Within DD-RSH-CAM, Ge on Sc's site in thortveitite-type Sc2Ge2O7 in C2/m (remark: The perfect crystal gains by a distortion that a defect or a carrier set off in another calculation, so it is probably unstable at 0 K, and these numbers are for the undistorted form) is found to have an ε(-/+) − Ev of 5.23 eV and an Ec − ε(-/+) of 2.81 eV.